Simulation summary

[PBEsol] Ru3Pt in Pm-3m: V/N = 13.7 Å³ per atom
[SevenNet-0 (machine-learned potential)] monoclinic Zr₅C₂N₃ in C2/m: V/N = 12.7 Å³ per atom
[r2SCAN] monoclinic Ge₃SiO₈ in C2, -1% biaxial strain in the (001) plane: a-axis lattice constant = 6.976 Å, length of lattice vector b = 6.968 Å, length of lattice vector c = 7.052 Å, density ρ = 3.623 g/cm³, ⟨d_NN⟩ = 1.694 Å, shortest Si–X distance (X in the first shell) = 1.621 Å
[HSE06] tetragonal Ga₂FeSe₄ in I4̄2m: maximum atom-resolved spin moment = 3.505 Bohr magnetons
[PBEsol] tetragonal TaWO₄ in I4̄m2, at 12 GPa, started as I-4m2: a-axis lattice constant = 3.939 Å, length of lattice vector c = 8.202 Å, density ρ = 11.19 g/cm³, ⟨d_NN⟩ = 1.970 Å, minimum nearest-neighbour distance for W = 1.970 Å
[PBEsol] 4H-germanium, +2% biaxial strain in the (0001) plane, other dimensions held: ⟨d_NN⟩ = 2.486 Å, shortest Ge–X distance (X in the first shell) = 2.473 Å, longest Ge–neighbour distance in the first coordination sphere = 2.500 Å
[LDA] orthorhombic Co₅La in Cccm, -1.2% uniaxial strain along [010] (remark: doubtful): net spin moment = 0.95 μB per atom; vs expt.: unstrained Co5La (CaCu5 type, P6/mmm): saturation moment per atom = 1.18 μB (4.2 K)
[r2SCAN+SOC] tetragonal PbHfBa₂O₆ in P4/mmm, +2.4% uniaxial strain along [001]: calculated minimum direct band gap = 0.849 eV
[LAK] tetragonal PdCo₂RuSi₈ in P4/mmm, at 8 GPa: DOS near E_F (about ±0.4 eV) = 0.277 states/eV per atom
[PBEsol] trigonal MoWC in P3m1, -1.5% uniaxial strain along [1-100]: average strain perpendicular to the loading direction = 0.382 %
[PBE] β-GaAlO3 in C2/m, +1.2% biaxial strain in the (010) plane: a-axis lattice constant = 12.42 Å, length of lattice vector b = 3.005 Å, length of lattice vector c = 5.830 Å, density ρ = 4.541 g/cm³, ⟨d_NN⟩ = 1.828 Å, shortest Al–X distance (X in the first shell) = 1.780 Å
[MACE-MPA-0 (machine-learned potential)] orthorhombic Pt₄GeSi in Pmmn (remark: doubtful: it relaxed to a cell whose proportions differ from the given one's by over 8%): enthalpy of formation = -0.37 eV per atom